DFT-LDA run on monoclinic SnInAg (Cm, No. 8) finished: mean distance from the Ag site to its 8 nearest neighbours = 2.832 Å